Computed values

Crystal  System  Method  Remark  Base-10 logarithm of the per-bond Eyring rate in s⁻¹ at 80 °C and an etchant concentration of 1 mol L⁻¹
aqueous reaction in which the HO2⁻ anion oxidizes the germanium–silicon bond of the SiGe model cluster Ge(OH)3-SiH3  3 extra explicit H2O, [etchant] = 1 M, multistep oxidation pathway  ωB97M-V/C-PCM//B3LYP-D4  this method missed its lab check; the change with temperature is unreliable; ωB97M-V's barriers for Ge and SiGe are far above those from measured etch rates  0.5